Computed values

rearranged bare (010)-oriented beta-Ga$_2$O$_3$ surface that has adsorbed 10.2 × 10¹⁴ HCl molecules/cm², 1.37 nm^2 surface supercell; r2SCAN+rVV10 (remark: a rebuilt layer, which a real surface needn't reach; from a provisional projection); mean ICOHP of the intact back bonds to Ga before the modification (surface O bonded to 1 H of the added atoms): -5.68 eV; mean ICOHP of the intact back bonds to Ga after the modification (surface O bonded to 1 H of the added atoms): -5.18 eV